Simulation summary

With HISS, we obtain for the (100) Al4 In1 N5 surface in I$\bar{4}$, no. 82 (3.5 Å thin film) (remark: doubtful: it includes the strain energy of another functional's geometry) a surface energy per unit area of 3.55 J m-2.
With PBEsol+SOC, we obtain for the (110) Cl6 Cs2 Mn1 surface in Fm$\bar{3}$m, no. 225 (3.6 Å thin film) a net spin moment of 0.33 μB/atom.
With r²SCAN+rVV10, we obtain for chalcopyrite CuGaSe$_2$ a theoretical width of the largest electronic gap close to E$_F$ of 0.599 eV and a theoretical occupied-unoccupied gap of 0.599 eV. When it is measured, the band gap is 1.66 eV (bulk sample grown by CVD).
Calculations on PtCu3 in Pm-3m with vdW-DF3-opt2 (remark: doubtful) yield an average v$_F$ of 5.163 10⁵ m/s.